First-principles data

[r²SCAN+SOC] D022 TaNi3 in I4/mmm (remark: not checked against measurements): electron-phonon coupling constant λ = 0.159, transport electron-phonon coupling constant λ_tr (along a) = 0.166, transport electron-phonon coupling constant λ_tr (along c) = 0.172, logarithmic average phonon energy ω_log = 19.8 meV
[RPBE] Li2PtIn in F-43m (remark: not checked against measurements): electron-phonon coupling constant λ = 0.426, transport electron-phonon coupling constant λ_tr = 0.430, logarithmic average phonon energy ω_log = 8.95 meV
[RPBE] Pd2 Ta1 in Immm (remark: not checked against measurements): electron-phonon coupling constant λ = 0.461, transport electron-phonon coupling constant λ_tr (along a) = 0.558, transport electron-phonon coupling constant λ_tr (along b) = 0.399, transport electron-phonon coupling constant λ_tr (along c) = 0.394, logarithmic average phonon energy ω_log = 11.2 meV
[r²SCAN] ThCr2Si2-type ScCo2Si2 (remark: not checked against measurements): electron-phonon coupling constant λ = 0.203, transport electron-phonon coupling constant λ_tr (along a) = 0.222, transport electron-phonon coupling constant λ_tr (along c) = 0.225, logarithmic average phonon energy ω_log = 26.7 meV